DFT results

formula & symmetry & functional & result \\
\hline
Cs$_2$PoBr$_6$ & Fm-3m & r²SCAN+rVV10 & mean Bader basin volume (Cs) 38.6 Å³; mean Bader basin volume (Po) 20.4 Å³; mean Bader basin volume (Br) 38.5 Å³ \\
Ca$_4$Pd$_2$Al$_3$ & C2/m & r²SCAN & mean Bader basin volume (Ca) 17.2 Å³; mean Bader basin volume (Pd) 34.9 Å³; mean Bader basin volume (Al) 27.4 Å³ \\
BiScSe & P4/nmm & r²SCAN+rVV10 & mean Bader basin volume (Bi) 32.5 Å³; mean Bader basin volume (Sc) 11.8 Å³; mean Bader basin volume (Se) 31.3 Å³ \\
Ni$_5$ZnTe & P4/mmm & r²SCAN & mean Bader basin volume (Ni) 11.8 Å³; mean Bader basin volume (Zn) 10.6 Å³; mean Bader basin volume (Te) 20.9 Å³ \\
Y$_4$PdTe$_2$Se & P2/m & r²SCAN+rVV10 & mean Bader basin volume (Y) 16.6 Å³; mean Bader basin volume (Pd) 34.8 Å³; mean Bader basin volume (Te) 40.0 Å³; mean Bader basin volume (Se) 32.2 Å³ \\
Na$_3$Tl$_2$RuO$_6$ & C2/m & r²SCAN & mean Bader basin volume (Na) 8.2 Å³; mean Bader basin volume (Tl) 18.4 Å³; mean Bader basin volume (Ru) 10.9 Å³; mean Bader basin volume (O) 14.0 Å³ \\
ScCuIn5 & P4/mmm & r²SCAN & mean Bader basin volume (Sc) 13.3 Å³; mean Bader basin volume (Cu) 15.8 Å³; mean Bader basin volume (In) 25.1 Å³ \\
Na$_2$Al$_2$Si$_3$O$_{10}$·3H$_2$O & Cc & r²SCAN & mean Bader basin volume (Na) 9.4 Å³; mean Bader basin volume (Al) 3.5 Å³; mean Bader basin volume (H) 2.0 Å³; mean Bader basin volume (Si) 2.7 Å³; mean Bader basin volume (O) 18.1 Å³ \\